compound & space group & system & method & remark & result \\
\hline
Ni$_{3}$Fe$_{2}$Cu$_{3}$ & Cmmm, No. 65 & - & PET-OMat-S (machine-learned potential) & - & elastic Debye temperature 402.8 K \\
MgBi$_{2}$O$_{6}$ & P4$_{2}$/mnm, No. 136 & (001) surface plane, 9.8 Å film & LDA & doubtful: it includes the strain energy of another functional's geometry & surface energy 2.01 J/m2 \\